r2SCAN run on (001) melilite-type Ca2MgSi2O7 surface, half a layer of Ca termination above 2 O finished: surface energy = 1.1 J/m²
r2SCAN with HSE06 band edges run on RbZn4(BO3)3 [P2/c], N on O's site, site 4g at 0.27 0.3 0.04, in the growth that favours it most finished: formation energy with Fermi level at valence band top (charge +1) = 1.64 eV, formation energy with Fermi level at valence band top (charge 0) = 2.42 eV, formation energy with Fermi level at valence band top (charge -1) = 4.67 eV
r2SCAN run on CuAlxIn1−xS2 (x = 0.625) [I-42d], disordered solid solution finished: volume = 19 Å³ per atom
r2SCAN+U+rVV10 run on (021) Rb3Ti2Cl9 surface [Cmc21], Rb2Cl6 termination above Ti, from the bulk band edges finished: electron affinity = 3.7 eV
r2SCAN run on ThRu2Si2 [I4/mmm], Ga as a dilute alloying solute (remark: it replaces Si; with a chemical potential of -1.94 eV for the replaced atom) finished: heat of solution from its element = -0.89 eV
r2SCAN run on (100) InAl3P4 surface [P-43m], half a layer of InAl termination above 2 P finished: filled surface states above valence top = 0.25 eV, tensile surface stress averaged over directions = 1.1 N/m
r2SCAN with HSE06 band edges run on rhombohedral Al4C3, magnesium at the aluminum position, crystallographic site 6c, frac. coords. [0, 0, 0.29] finished: transition level above valence band (0/-1) = 0.09 eV, transition level below conduction band (0/-1) = 2.07 eV
r2SCAN run on ScRe2 [P63/mmc], (0001) surface, ending in half a plane of Re over Sc finished: outer atoms move out from slab middle (Re) = -0.28 Å
r2SCAN+rVV10 run on (10-1) SbAs3Se6 surface [P21/m], Se termination above Sb, Se and AsSe and, on the other side, Se termination above As, Se and As finished: mean surface energy = 0.26 J/m², empty surface states below conduction bottom = 0.13 eV, mean tensile surface stress averaged over directions = 0.4 N/m
r2SCAN+U run on La2NiPt0.5Mn0.5O6 [P21/c], random alloy finished: formation energy = -2.6 eV per atom
r2SCAN with HSE06 band edges run on Cu2Ga2TeS3 [C2], magnesium at the gallium position, at the defect's most favorable μ limit finished: formation energy with Fermi level at valence band top (charge 0) = 1.13 eV, formation energy with Fermi level at valence band top (charge -1) = 1.19 eV
r2SCAN run on (100) ScPd2Zn2 surface [C2/m], half a layer of Sc termination above Pd finished: outer atoms move out from slab middle (Sc) = -0.28 Å